Calculated properties

r²SCAN+rVV10 gives CsRuH₂Cl₈ (C2/m) a chlorine 3p occupation number per atom of 5.3 and a mean energy of the filled chlorine 3p states measured from the valence band edge of -1.85 eV.
r²SCAN+rVV10 gives C₉H₉F₃N₄O₄ (P1̄) a nitrogen 2p occupation number per atom of 3.3, a mean energy of the filled nitrogen 2p states measured from the valence band edge of -5.37 eV, a fluorine 2p occupation number per atom of 5.2 and a mean energy of the filled fluorine 2p states measured from the valence band edge of -6.01 eV.
r2SCAN predicts that Ag4MnSb2S6 (P21/c) has an antimony 5p occupation number per atom of 2.5, a sulfur 3p occupation number per atom of 4.8 and a mean energy of the filled sulfur 3p states measured from the valence band edge of -3.13 eV.
r2SCAN gives La₅Pd₂In (I4/mcm) an indium 5s occupation number per atom of 1.2, a normalized first moment of the occupied In 5s projected density of states about EF of -5.39 eV, an indium 5p occupation number per atom of 2.3 and a normalized first moment of the occupied In 5p projected density of states about EF of -1.19 eV.